Q: What does PBEsol against the same mixture relaxed again give for tetragonal promethium yttrium silicide (Pm2YSi2) [P4/mbm, no. 127] (compare: mixture)?
A: The ΔE vs. competing-phase mixture (PBEsol) is -52 meV/atom.